* Mg3Sc4Rh (P4/mmm), (110) surface, 6.9 Å thick: r2SCAN (remark: doubtful: the cells may be in different spin or electronic states, so their differences needn't come from the stated change) DOS within ~0.2 eV of E_F 0.929 states/eV per atom, spin polarization near the Fermi level -2.47 %
* MgLaZn2In (I-4m2), (100) surface, 6.6 Å thick: r2SCAN (remark: doubtful) DOS within ~0.2 eV of E_F 0.769 states/eV per atom
* V2Mo3Cr4 (P-3m1), (10-10) surface, 14.5 Å film: PBEsol DOS within ~0.2 eV of E_F 0.705 states/eV per atom
* Zr2Co3Si4 (Cmce), (110) surface, 9.6 Å thick: r2SCAN+rVV10 DOS within ~0.2 eV of E_F 0.651 states/eV per atom
* Ca3Co4Ga2 (C2/m), (010) surface, 4.1 Å thick: r2SCAN+SOC DOS within ~0.2 eV of E_F 0.559 states/eV per atom, highest spin moment of any atom 1.792 Bohr magnetons, largest absolute orbital contribution to an atom's magnetic moment 0.084 Bohr magnetons
* Ba4PdAu (C2/c), (001) surface, 9.5 Å thick: r2SCAN DOS within ~0.2 eV of E_F 0.867 states/eV per atom
* Hf3Ti2TaN6 (C2/m), (010) surface, 4.7 Å thick: HISS DOS within ~0.2 eV of E_F 0.513 states/eV per atom
* Zr3InC (C2/m): LDA DOS within ~0.2 eV of E_F 0.476 states/eV per atom
* Fe5Pt4Ni (Pmmm), (110) surface, 6.5 Å thick: PBEsol DOS within ~0.2 eV of E_F 0.910 states/eV per atom, spin polarization near the Fermi level -53.61 %, highest spin moment of any atom 3.032 Bohr magnetons
* CaLa2Zn (Immm), (001) surface, 12.3 Å thick: HSE03 DOS within ~0.2 eV of E_F 1.152 states/eV per atom
* BaPd2Ge (P63/mmc), (11-20) surface, 8.8 Å thick: BLYP (remark: doubtful) DOS within ~0.2 eV of E_F 0.809 states/eV per atom
* ordered Sr0.5Ca0.5Si2 (I-4m2), (100) surface, 10.8 Å thick: optB86b-vdW (remark: doubtful) DOS within ~0.2 eV of E_F 0.404 states/eV per atom
* MnIr5 (Cmmm), (010) surface, 5.7 Å film: r2SCAN DOS within ~0.2 eV of E_F 0.984 states/eV per atom, spin polarization near the Fermi level 20.77 %, highest spin moment of any atom 3.176 Bohr magnetons
* YRh2Sn (I4/mmm), (100) surface, 4.5 Å thick: PBEsol DOS within ~0.2 eV of E_F 0.493 states/eV per atom
* TiV2Mo, (110) film, about 9 Å thick, with Hf for the outermost Ti: r2SCAN DOS within ~0.2 eV of E_F 1.397 states/eV per atom
* Rh3Cu (R-3m), (10-10) surface, 7.7 Å thick: HSE06 DOS within ~0.2 eV of E_F 0.721 states/eV per atom
* Zr2PdNi2, (100)-oriented film, with a thickness of about 10 Å, orientation given in the ordered crystal's own axes: BEEF-vdW DOS within ~0.2 eV of E_F 0.772 states/eV per atom
* LaPtAuAl2 (P4/nmm): HSE06 DOS within ~0.2 eV of E_F 0.503 states/eV per atom
* ScPd2AgGa2 (P-3m1), (10-10) surface, 7.6 Å thick: PBEsol DOS within ~0.2 eV of E_F 0.535 states/eV per atom
* Rh3Ni (Pmmm): HSE06 DOS within ~0.2 eV of E_F 0.981 states/eV per atom, mean Fermi speed 4.228 10⁵ m/s
* FeCo3Pd2 (P-3m1): HSEsol DOS within ~0.2 eV of E_F 0.466 states/eV per atom, spin polarization near the Fermi level -52.36 %, highest spin moment of any atom 3.237 Bohr magnetons
* Ti4AlSnC2 (P-6m2), (11-20) surface, 6.2 Å thick: PBEsol DOS within ~0.2 eV of E_F 0.792 states/eV per atom
* ZrPdAg (P63/mmc), (11-20) surface, 9.4 Å film: LDA DOS within ~0.2 eV of E_F 0.883 states/eV per atom
* L12 TaIr3 (Pm-3m), (311) surface, 3.5 Å thick: MS-PBEl DOS within ~0.2 eV of E_F 1.371 states/eV per atom